Calculated properties

Formula  Symmetry  Case  Functional  Energy relative to the R3 order [meV/atom]
ordered Ga0.5Al1.5O3  R-3, no. 148  R-3 order with 12% unlike pairs  SevenNet-0+D3(BJ) (machine-learned potential)  2.194